Within r2SCAN+rVV10, monoclinic NiPd3Ag [C2/c, #15] (remark: doubtful: it includes the strain energy of another functional's geometry) is found to have an enthalpy of mixing ΔH_mix from the Immm end members Pd4Ag and Ni4Ag of -2.098 meV/atom.